Computed values

[LAK on r2SCAN geometries] amorphous In-Ga-Zn oxide (In:Ga:Zn = 3:1:1), Ga atom (bonded to 4 O at 1.83 to 1.87 Å), defect-free, quenched sample 4 (remark: such values missed their lab check; a learned potential made the glass): C_Q(⁷¹Ga) = -14.9 MHz
[r²SCAN] amorphous Ga₂O₃ (a-Ga₂O₃), Ga atom (bonded to 4 O; 2.85 Å from the defect) at an O vacancy (charge 0; the missing O was bonded to 3 Ga; nearest metals Ga at 1.5 Å, Ga at 1.7 Å, Ga at 2.0 Å, Ga at 2.8 Å and Ga at 3.1 Å) (remark: such values missed their lab check; a learned potential made the glass): C_Q(⁷¹Ga) = 24.0 MHz, η_Q = 0.74
[r2SCAN with semicore states] amorphous InGaZnO4 (cooled at 270 K/ps), Ga atom (bonded to 4 O at 1.84 to 1.91 Å), defect-free, quenched sample 5 (remark: such values missed their lab check; a learned potential made the glass): C_Q(⁷¹Ga) = 19.5 MHz
[LAK on r2SCAN geometries] amorphous oxide of In and Ga in the atomic ratio 1:2, Ga atom (bonded to 5 O; 3.61 Å from the defect) at an O vacancy (charge 0; the missing O was bonded to 1 In and 3 Ga; nearest metals In at 1.8 Å, Ga at 1.9 Å, Ga at 2.3 Å, Ga at 2.3 Å and Ga at 3.2 Å) (remark: such values missed their lab check; a learned potential made the glass): C_Q(⁷¹Ga) = -18.8 MHz